isolated Mn⁰–W⁰ atom pair, lowest-lying state found, classical elastic scattering, repulsive part of the interaction, vs. relative kinetic energy
functional: scalar-relativistic CCSD(T)
remark: not checked against measurements; less sure, as one determinant describes the pair poorly
σMT(E = 100 eV): 3.80 Å²
σMT(E = 300 eV): 2.55 Å²
σMT(E = 1000 eV): 1.52 Å²
σMT(E = 3000 eV): 0.840 Å²

isolated Ne⁰–S⁰ atom pair, lowest-lying state found, classical elastic scattering, repulsive part of the interaction, vs. relative kinetic energy
functional: scalar-relativistic CCSD(T)
remark: not checked against measurements
σMT(E = 100 eV): 2.22 Å²
σMT(E = 300 eV): 1.29 Å²
σMT(E = 1000 eV): 0.575 Å²
σMT(E = 3000 eV): 0.228 Å²

isolated Kr⁰–Sr⁰ atom pair, lowest-lying state found, classical elastic scattering, repulsive part of the interaction, vs. relative kinetic energy
functional: scalar-relativistic PBE0
remark: not checked against measurements
σMT(E = 100 eV): 5.29 Å²
σMT(E = 300 eV): 3.06 Å²
σMT(E = 1000 eV): 1.55 Å²
σMT(E = 3000 eV): 0.812 Å²

an isolated pair of neutral H and Ar atoms, lowest electronic state found, classical scattering by the repulsive part of the potential, by centre-of-mass energy
functional: scalar-relativistic r²SCAN
remark: not checked against measurements
σMT(E = 100 eV): 0.796 Å²
σMT(E = 300 eV): 0.326 Å²
σMT(E = 1000 eV): 0.0904 Å²
σMT(E = 3000 eV): 0.0234 Å²

isolated As⁰–Tl⁰ atom pair, lowest-lying state found, classical elastic scattering, repulsive part of the interaction, vs. relative kinetic energy
functional: scalar-relativistic CCSD(T)
remark: not checked against measurements
σMT(E = 100 eV): 4.92 Å²
σMT(E = 300 eV): 3.23 Å²

isolated In⁰–Sn⁰ atom pair, lowest-lying state found, classical elastic scattering, repulsive part of the interaction, vs. relative kinetic energy
functional: scalar-relativistic LDA
remark: not checked against measurements
σMT(E = 100 eV): 5.38 Å²
σMT(E = 300 eV): 3.56 Å²
σMT(E = 1000 eV): 2.01 Å²
σMT(E = 3000 eV): 1.09 Å²

isolated In⁰–W⁰ atom pair, lowest-lying state found, classical elastic scattering, repulsive part of the interaction, vs. relative kinetic energy
functional: scalar-relativistic LDA
remark: not checked against measurements
σMT(E = 100 eV): 5.43 Å²
σMT(E = 300 eV): 3.51 Å²
σMT(E = 1000 eV): 2.03 Å²
σMT(E = 3000 eV): 1.15 Å²

isolated Ag⁰–Cd⁰ atom pair, lowest-lying state found, classical elastic scattering, repulsive part of the interaction, vs. relative kinetic energy
functional: scalar-relativistic CCSD(T)
remark: not checked against measurements; less sure, as one determinant describes the pair poorly
σMT(E = 100 eV): 5.40 Å²
σMT(E = 300 eV): 3.46 Å²

isolated C⁰–Pd⁰ atom pair, lowest-lying state found, classical elastic scattering, repulsive part of the interaction, vs. relative kinetic energy
functional: scalar-relativistic CCSD(T)
remark: not checked against measurements
σMT(E = 100 eV): 2.33 Å²
σMT(E = 300 eV): 1.44 Å²
σMT(E = 1000 eV): 0.707 Å²
σMT(E = 3000 eV): 0.310 Å²

an isolated pair of neutral N and W atoms, lowest electronic state found, classical scattering by the repulsive part of the potential, by centre-of-mass energy
functional: scalar-relativistic Hartree-Fock
remark: not checked against measurements
σMT(E = 100 eV): 2.68 Å²
σMT(E = 300 eV): 1.67 Å²
σMT(E = 1000 eV): 0.858 Å²
σMT(E = 3000 eV): 0.410 Å²

an isolated pair of neutral S and Cu atoms, lowest electronic state found, classical scattering by the repulsive part of the potential, by centre-of-mass energy
functional: scalar-relativistic LDA
remark: not checked against measurements
σMT(E = 100 eV): 2.88 Å²
σMT(E = 300 eV): 1.76 Å²
σMT(E = 1000 eV): 0.934 Å²
σMT(E = 3000 eV): 0.441 Å²

isolated Br⁰–I⁰ atom pair, lowest-lying state found, classical elastic scattering, repulsive part of the interaction, vs. relative kinetic energy
functional: scalar-relativistic r²SCAN
remark: not checked against measurements
σMT(E = 100 eV): 5.35 Å²
σMT(E = 300 eV): 3.31 Å²
σMT(E = 1000 eV): 1.81 Å²
σMT(E = 3000 eV): 0.944 Å²

an isolated pair of neutral Te and La atoms, lowest electronic state found, classical scattering by the repulsive part of the potential, by centre-of-mass energy
functional: scalar-relativistic Hartree-Fock
remark: not checked against measurements
σMT(E = 100 eV): 6.63 Å²
σMT(E = 300 eV): 4.04 Å²
σMT(E = 1000 eV): 2.19 Å²
σMT(E = 3000 eV): 1.15 Å²

isolated C⁰–Ta⁰ atom pair, lowest-lying state found, classical elastic scattering, repulsive part of the interaction, vs. relative kinetic energy
functional: scalar-relativistic LDA
remark: not checked against measurements
σMT(E = 100 eV): 2.53 Å²
σMT(E = 300 eV): 1.55 Å²
σMT(E = 1000 eV): 0.778 Å²
σMT(E = 3000 eV): 0.365 Å²

isolated N⁰–Cs⁰ atom pair, lowest-lying state found, classical elastic scattering, repulsive part of the interaction, vs. relative kinetic energy
functional: scalar-relativistic MP2
remark: not checked against measurements
σMT(E = 100 eV): 3.14 Å²
σMT(E = 300 eV): 1.85 Å²
σMT(E = 1000 eV): 0.877 Å²
σMT(E = 3000 eV): 0.391 Å²

an isolated pair of neutral Rb and Hg atoms, lowest electronic state found, classical scattering by the repulsive part of the potential, by centre-of-mass energy
functional: scalar-relativistic Hartree-Fock
remark: not checked against measurements
σMT(E = 100 eV): 5.48 Å²
σMT(E = 300 eV): 3.46 Å²
σMT(E = 1000 eV): 1.97 Å²
σMT(E = 3000 eV): 1.08 Å²